Calculated properties

[r2SCAN+rVV10] HBr on the fully Si–CH3 terminated Si(111) surface, molecular adsorption, coverage 0.87 nm⁻² (remark: not checked against measurements): energy of adsorption, negative when adsorption is favorable = -0.15 eV
[HSE06-D3//r2SCAN+rVV10] NH3 adsorbed on α-cristobalite SiO2(101) with 4.9 single silanols per nm², coverage 0.61 per nm², intact (remark: the same calculation in r2SCAN+rVV10 missed its lab check): energy of adsorption, negative when adsorption is favorable = -0.71 eV